Simulation summary

[PBEsol] NiGeO3 (R-3), (11-20) surface, 7.4 Å film: surface energy = 1.46 J m-2
[WC] cubic calcium fluoride, W_Ca center, 1 in every 8 substituted: calculated widest DOS gap near the Fermi level E_F = 4.427 eV, calculated HOMO-LUMO energy gap ΔE_HL = 0.088 eV; vs measured: undoped CaF2 (Fm-3m): band gap = 11.6 eV (band edge from absorption shoulder above the 11.2 eV exciton peak, VUV optical spectroscopy)
[SevenNet-0 (machine-learned potential)] YGa2Sb (P4/mmm), neutral Y vacancy, 32-atom cell, from the pure elements: E_form = 2.29 eV
[HSE06] ZrVSb (I4/mmm), (100) surface, 8.0 Å film: calculated energy gap = 0.00 eV
[PET-OMat-S (machine-learned potential)] V3Pd5 (Cmmm), Nb substituting for V (next to 8 Pd and 4 V), 1 in 12: substitutional energy = -0.02 eV
[PBEsol] lutetium trifluoride (Pm-3m), neutral F_i center, 32-atom simulation cell, Lu-rich chemical potentials: E_form = 5.85 eV
[r2SCAN] Sc5GaTe4 (I4/m), neutral V_Sc center (next to 1 Ga and 5 Te), 30-atom supercell, elemental reference states: E_form = 1.29 eV
[PBEsol] BaFeSi3, (100) film, about 8 Å thick (on the ordered crystal's own axes), with Cu for the outermost Fe: work function Φ = 3.35 eV
[r2SCAN] SrAgSi (P63/mmc), Ge_Si center, 1 in every 8 substituted: density of electronic states g(E) within roughly 0.4 eV on either side of the Fermi level = 0.682 states/eV per atom
[MS2] Ta4AlRh11 (I4/mmm): density of electronic states g(E) within roughly 0.4 eV on either side of the Fermi level = 0.453 states/eV per atom
[HSE06] RbNaTlBi, (11-20) film, about 11 Å thick (on the ordered crystal's own axes), with K for the outermost Na: E_vac − E_CBM = 1.62 eV
[rVV10] ScInSnF6 (P3) (remark: without LO-TO splitting): highest Γ-point phonon frequency = 477 1/cm
[HSE06] cadmium diarsenide (Pna21), neutral V_Cd center, 24-atom simulation cell, Cd-rich chemical potentials (remark: doubtful: it includes the strain energy of another functional's geometry): E_form = 2.86 eV
[r2SCAN] NaHgF3 (R3c), neutral Na_Hg center, 40-atom supercell: average outward breathing displacement of the defect's nearest neighbours = 0.001 Å, maximum atomic displacement in the host lattice = 0.241 Å
[HSE06] Ti2In (11-20) surface (P63/mmc), slab thickness = 4.7 Å: work function Φ = 4.21 eV
[PBEsol] Mg2Cd2S3Se (R3m): calculated widest DOS gap near the Fermi level E_F = 1.240 eV, calculated HOMO-LUMO energy gap ΔE_HL = 1.240 eV
[r2SCAN] NbMoN2 (Pmma), neutral N_i center, 32-atom supercell: maximum atomic displacement in the host lattice = 0.653 Å
[r2SCAN] RuRhCoAl (11-20) surface (P3m1), slab thickness = 4.1 Å: surface energy = 2.33 J m-2
[PET-MAD-S 1.6 (machine-learned potential)] Sr4HgPb2 (R-3m): lowest q = 0 optical phonon frequency ν_opt (minus sign if imaginary) = 39.68 1/cm
[HSE06] HfCoSi (I4/mmm): density of electronic states g(E) within roughly 0.2 eV on either side of the Fermi level = 0.426 states/eV per atom
[PBEsol] TiWNi2Si2 (P21/m), Cu substituting for Ni (site 2 of 2), 1 in 8: density of electronic states g(E) within roughly 0.4 eV on either side of the Fermi level = 0.593 states/eV per atom
[r2SCAN] Ir3Se2Te4 (110) surface (C2/m), slab thickness = 11.6 Å: ⟨d_NN⟩ = 2.515 Å, height difference between the highest and lowest nuclei in the film = 11.22 Å, shortest interatomic distance d_min = 2.329 Å
[PBEsol] SrAgBi (11-20) surface (R-3m), slab thickness = 10.0 Å: work function Φ = 3.62 eV
[r2SCAN+D3(BJ)] SnW2MoS8 (Pmm2): a = 3.249 Å, lattice parameter b = 12.22 Å, cell parameter along the c axis = 5.822 Å